polar orthorhombic (Pca21) Hf0.5Zr0.5O2 with Si on 6.25% of the cation sites, stress-free, one quasi-random Hf15Zr15Si2O64 cell, single domain, axis 1 the long one and 3 along the polarization as counted from fluorite / DFT-LDA (remark: not checked against measurements) / effective piezoelectric coefficient d33,f of a clamped film along c -4.17 pm/V
Ba-doped polar orthorhombic Hf0.5Zr0.5O2 (Pca2₁) with Ba on 6.25% of cation sites and charge-compensating vacancies on 3.12% of O sites, (001) film, -2% biaxial strain, Hf15Zr15Ba2O62 SQS cell, single domain, axis 1 = long axis, axis 3 ∥ P (fluorite reference) / GGA-PBEsol (remark: not checked against measurements; functionals disagree widely) / piezoelectric modulus d33,f of a laterally clamped film along the surface normal -3.04 pm/V
wurtzite AlN containing 4.17 at.% boron relative to total cations, (0001) film, +3% epitaxial strain, one Al46B2N48 SQS supercell, single-domain state / r2SCAN+rVV10 (remark: this method missed its lab check) / piezoelectric modulus d33,f of a laterally clamped film along the surface normal 7.09 pm/V
wurtzite AlN containing 8.33 at.% yttrium relative to total cations, (0001) film, -2% epitaxial strain, one Al44Y4N48 SQS supercell, single-domain state / GGA-PBEsol (remark: the same calculation in r2SCAN+rVV10 missed its lab check) / piezoelectric modulus d33,f of a laterally clamped film along the surface normal 3.99 pm/V
wurtzite AlN containing 8.33 at.% gadolinium relative to total cations, (0001) film, +2% epitaxial strain, one Al44Gd4N48 SQS supercell, single-domain state / r2SCAN+rVV10 (remark: this method missed its lab check) / piezoelectric modulus d33,f of a laterally clamped film along the surface normal 6.99 pm/V
polar orthorhombic (Pca21) ZrO2 with Y on 6.25% of the cation sites and Nb on 6.25% of the cation sites, (001) film at 0% biaxial strain, one quasi-random Zr28Y2Nb2O64 cell, single domain, axis 1 the long one and 3 along the polarization as counted from fluorite / GGA-PBEsol (remark: not checked against measurements) / piezoelectric modulus d33,f of a laterally clamped film along the surface normal -4.59 pm/V
Ba-doped polar orthorhombic ZrO2 (Pca2₁) with Ba on 3.12% of cation sites and charge-compensating vacancies on 1.56% of O sites, (111) film, 0% biaxial strain, Zr31BaO63 SQS cell, single domain, axis 1 = long axis, axis 3 ∥ P (fluorite reference) / r2SCAN+rVV10 (remark: not checked against measurements) / piezoelectric modulus d33,f of a laterally clamped film along the surface normal -2.90 pm/V
polar orthorhombic (Pca21) ZrO2 with Ge on 6.25% of the cation sites, (111) film, -2% biaxial strain, Zr30Ge2O64 SQS cell, single domain, axis 1 = long axis, axis 3 ∥ P (fluorite reference) / r2SCAN+rVV10 (remark: not checked against measurements) / piezoelectric modulus d33,f of a laterally clamped film along the surface normal -12.95 pm/V